We ran HSE06 ΔSCF on r²SCAN geometries on a Ga atom (with a share of the trapped electrons; neighbours O at 1.95, 1.97 and 2.00 Å; H at 1.77 Å; nearest metal Ga at 2.52 Å; 1.34 Å from the defect) at an O vacancy holding one H (charge -1; as H on metal; the missing O was bonded to 1 In and 2 Ga; nearest metals Ga at 1.3 Å, Ga at 2.0 Å, In at 2.2 Å, Ga at 3.5 Å and Ga at 3.6 Å) in amorphous oxide of In and Ga in the atomic ratio 1:5 (remark: not checked against measurements; a learned potential made the glass; metals trap two of the electrons, and in HSE06 such forms are almost never as stable as charge +1; without the cell's charged background, about 0.2 eV higher per unit of positive charge) and found that its Ga 2p core-level binding energy shift relative to the Ga average in the defect-free film is -0.78 eV.